First-principles data

compound	symmetry	theory	result	experimental value
KNiRhF6	Imma	r2SCAN+U shifted to the HSE06 gap	long-wavelength limit of the optical refractive index n∞ 1.58; optical dielectric constant 2.50; refractive index at 589 nm 1.61; long-wavelength Δn 0.045; birefringence (λ = 589 nm) 0.064; reciprocal dispersive power 29	-
SrLaCuGe3	Fmmm, orthorhombic	r2SCAN	5d-projected electron count per La site in the occupied bands 2.2; centroid of the occupied La 5d PDOS (EF = 0) -2.34 eV; 4f-projected electron count per La site in the occupied bands 0.2; centroid of the occupied La 4f PDOS (EF = 0) -1.82 eV; 3d-projected electron count per Cu site in the occupied bands 9.7; centroid of the occupied Cu 3d PDOS (EF = 0) -3.53 eV	-
LiBaF3	Pm-3m, cubic	HSE06	computed bandgap 8.75 eV	band gap 9.8 eV
SrC6	P63/mmc, hexagonal	r2SCAN	interband part of Im ε(ω) at a photon energy of 0.5 eV 42; interband part of Im ε(ω) at a photon energy of 0.75 eV 13; interband part of Im ε(ω) at a photon energy of 1 eV 7.0; interband part of Im ε(ω) at a photon energy of 1.25 eV 4.1; interband part of Im ε(ω) at a photon energy of 1.5 eV 2.6; interband part of Im ε(ω) at a photon energy of 2 eV 0.90	-
Ti4SnO10	P-1, triclinic	r2SCAN	average Bader volume of Ti 6.9 Å3; average Bader volume of Sn 9.6 Å3; average Bader volume of O 12.4 Å3	-
La2CuAlS5	Cmc21, orthorhombic	r2SCAN	first-neighbor distance r(Cu–S) 2.22 angstrom; first-neighbor distance r(Al–S) 2.30 angstrom; first-neighbor distance r(La–S) 2.93 angstrom	-
LaPdPtGa	P-3m1, trigonal	r2SCAN	first-neighbor distance r(Pd–Ga) 2.62 angstrom; first-neighbor distance r(Pt–Ga) 2.65 angstrom; first-neighbor distance r(La–Pt) 3.06 angstrom	-
TbFe4Al8	I4/mmm	r2SCAN	bulk resistivity times mean free path along the axis where the product is largest 25.8 ×10⁻¹⁶ Ω m²; current spin polarisation P 19 %	-
Fr3MoCl6	P-31c, trigonal	r2SCAN+U+rVV10	local magnetic moment on Mo 2.18 Bohr magnetons	-
Tm2OS2	P21/c, monoclinic	r2SCAN	electron m* (∥ b) 1.3 m₀; electron effective mass along a direction 20° from [10−1] 2.9 m₀; electron effective mass along a direction 9° from [101] 8.0 m₀	-
Sc2Ni3Pt3	Pmmm, orthorhombic	r2SCAN	bulk resistivity times mean free path along the axis where the product is largest 22.7 ×10⁻¹⁶ Ω m²; current spin polarisation P -4 %	-
CaPdGa3	I4mm, tetragonal	r2SCAN	magnitude of CQ(Pd) 42.4 MHz; highest-frequency Pd NQR line 12.7 MHz	-
Mg3In12Bi	P4/mmm, tetragonal	r2SCAN	R at λ = 450 nm 88 %; R at λ = 550 nm 89 %; R at λ = 633 nm 89 %; R at λ = 650 nm 89 %	-
Ba3Pt3Ga8	Immm, orthorhombic	r2SCAN	real permittivity ε′ at 633 nm 1.5; ε2 at 633 nm 26	-
Li4NiCo3(PO4)4	Pm, monoclinic	r2SCAN+U	saturation magnetization 0.041 T	-
SrCo2SbF8	P-1	r2SCAN+U	saturation magnetization 0.35 T; spin polarization at EF -100 %	-
LaPd8Bi2	Immm	r2SCAN	average Bader volume of La 20.8 Å3; average Bader volume of Pd 18.2 Å3; average Bader volume of Bi 20.5 Å3	-
Br	Cmce, orthorhombic	r2SCAN+rVV10 shifted to the HSE06 gap	computed absorption edge offset above Eg 0.36 eV; photon energy at which the direct absorption coefficient reaches 10 μm⁻¹ 3.04 eV; α_dir(589 nm) 0.00 per μm; theoretical maximum power conversion efficiency of a 0.5 μm thick solar cell from direct absorption 5.8 %	-
NiCoPuO6	P-31c, trigonal	r2SCAN+U shifted to the HSE06 gap	refractive index at 589 nm (E ⊥ c) 3.06; index of refraction along c at a wavelength of 589 nm 2.78	-
Zr4ZnGaN2	P-6m2, hexagonal	r2SCAN	bulk resistivity times mean free path along the axis where the product is largest 29.1 ×10⁻¹⁶ Ω m²	-
Nb2P	Pnma, orthorhombic	r2SCAN	ΔHf -0.88 eV atom⁻¹	-
Ca3Cu11	Immm, orthorhombic	r2SCAN	Ca 3d contribution to N(EF) in states per eV per Ca atom 0.34; Cu 3d contribution to N(EF) in states per eV per Cu atom 0.082	-
WTeSe	P-3m1	r2SCAN+rVV10	first-neighbor distance r(W–Se) 2.55 angstrom; first-neighbor distance r(W–Te) 2.70 angstrom	-
Mn2RhI6	C2/m, monoclinic	r2SCAN+U+rVV10 shifted to the HSE06 gap	long-wavelength limit of the optical refractive index n∞ 2.41; optical dielectric constant 5.79; refractive index at 589 nm 2.69; long-wavelength Δn 0.131; birefringence (λ = 589 nm) 0.228; photon energy at which the direct absorption coefficient reaches 1 μm⁻¹ 1.58 eV	-
Ti2Te2S	P21/m, monoclinic	r2SCAN	bare plasma frequency ωpl 1.58 eV; RMS Fermi velocity 2.26 ×10⁵ m/s; electrical resistivity times electron MFP 48.3 ×10⁻¹⁶ Ω m²; lowest free-carrier plasma energy 0.60 eV; largest principal plasma frequency 2.31 eV; ρ0λ along the best axis 22.8 ×10⁻¹⁶ Ω m²	-
Ba2FeInO6	P4/mmm, tetragonal	r2SCAN+U	average Bader volume of Ba 21.5 Å3; average Bader volume of Fe 7.1 Å3; average Bader volume of In 10.7 Å3; average Bader volume of O 12.8 Å3	-
V6Sn2C	P-62m, hexagonal	r2SCAN	net spin moment 0.00 μB/atom	-
Cu2AuGeTe4	I-42m, tetragonal	r2SCAN+rVV10	shear modulus μ 18.9 GPa; modulus of elasticity 51.5 GPa; transverse contraction ratio 0.36; mass density 6.98 g/cm3; K 61.5 GPa; universal anisotropy index (5G_V/GR + KV/KR − 6) 0.89	-
LaAgAl4	C2/m, monoclinic	r2SCAN	ΔHf -0.30 eV atom⁻¹	-
K4Au2BiSb	Amm2, orthorhombic	r2SCAN+rVV10 shifted to the HSE06 gap	long-wavelength limit of the optical refractive index n∞ 2.85; optical dielectric constant 8.12; refractive index at 589 nm 3.95; long-wavelength Δn 0.722; birefringence (λ = 589 nm) 1.763; photon energy at which the direct absorption coefficient reaches 1 μm⁻¹ 1.83 eV	-
Rb3GdI4Br2	C2, monoclinic	r2SCAN+rVV10	net spin moment 0.70 μB/atom	-
FrAuBr4	P21/c, monoclinic	r2SCAN+rVV10	energy above the convex hull 0.0 meV per atom; mass density 5.61 g/cm3; heat of formation with spin-orbit effects included -0.858 eV atom⁻¹	-